| Formula | Symmetry | Method | Result |
|---|---|---|---|
| Sn8PdCa2 | P4/mmm | r²SCAN | hyperbolic bandwidth 0.00 eV; interband ε2 averaged over 800–2500 nm 88 |
| Zn2Mn | P6/mmm | r²SCAN | interband contribution to ε2 at 0.5 eV 38; interband contribution to ε2 at 0.75 eV 44; interband contribution to ε2 at 1 eV 47; interband contribution to ε2 at 1.25 eV 36; interband contribution to ε2 at 1.5 eV 26; interband contribution to ε2 at 2 eV 21 |
| LiNbO3-type lead nickelate | - | r2SCAN+U | DOS effective mass md* of the conduction band 0.27 mₑ; effective conduction band density of states (300 K) 3.4e+18 cm^-3; splitting between the lowest CB and the next like-spin CB 2.59 eV; effective hole mass 4.2 mₑ; effective hole mass for density of states calculations 9.8 mₑ; effective density of states in the valence band at 300 K 7.7e+20 cm^-3 |
| Te2SO4F6 | P212121 | r²SCAN | nearest-neighbour bond length d(S–O) 1.47 Å; nearest-neighbour bond length d(Te–F) 1.85 Å |
| Au5Zn | C2/m | r²SCAN | principal EFG component Vzz at the Zn site -0.73 ×10²¹ V/m²; EFG asymmetry (Zn) 0.11; unsigned quadrupole coupling constant (QCC) of Zn 2.15 MHz; highest Zn NQR frequency 0.644 MHz |
| MoVB4 | Immm | r²SCAN | L* 85; CIE 1976 a* coordinate 2; CIELAB b* (+ yellow, − blue) 12; colour coordinate C* (CIELAB) 12 |
| NaMgBr2Cl | Cmcm | HSE06 | computed energy band gap 5.12 eV |
| Tl2Se5 | C2/m | r2SCAN+rVV10 | nearest-neighbour spacing d(Se–Se) 2.36 Å; nearest-neighbour bond length d(Tl–Se) 3.28 Å |